First-principles data

Compound  System  Theory  Remark  ETS − EIS, with the adsorbed state as initial state (IS) [eV]  Apparent activation energy relative to the separated reactants [eV]
amorphous HfO₂ with 6.7 OH·nm⁻² following the surface reaction O-H* + Ru(dmpd)2 → O-Ru(dmpd)* + Hdmpd  reaction Ru(dmpd)* + H2 → RuH(dmpd)* + H* (with that H on an atom that held the fragment), surface cell area 1.19 nm²  ωB97M-V//r²SCAN+rVV10  not checked against measurements; one patch of a glass that a learned potential made; the precursor's own reaction is doubtful  0.92  0.55